DFT results

IrNi₇Si₄ (space group P-3m1) by DFT-PBE => mean density of states in a window of roughly ±0.4 eV centred on EF 0.516 states/eV per atom